With HSE, we obtain for In$_2$AlP$_2$As (space group #8) (at 2 GPa) a calculated bandgap energy of 1.78 eV.